Calculated properties

Calculations on the gas-phase ligand exchange Mo(N(CH3)2)4 + AlCl3 → Mo(N(CH3)2)3Cl + Al(N(CH3)2)Cl2 with collision theory for hard spheres 5 Å across (remark: not checked against measurements; no saddle was found, and the real rate may be far lower; one step's saddle wasn't found in DFT; the pair may be trapped as a complex) yield a log10 k∞ at 100 °C (upper limit, k∞ in cm³ molecule⁻¹ s⁻¹) of -9.6, a log10 k∞ at 200 °C (upper limit, k∞ in cm³ molecule⁻¹ s⁻¹) of -9.6, a log10 k∞ at 300 °C (upper limit, k∞ in cm³ molecule⁻¹ s⁻¹) of -9.5 and a log10 k∞ at 400 °C (upper limit, k∞ in cm³ molecule⁻¹ s⁻¹) of -9.5.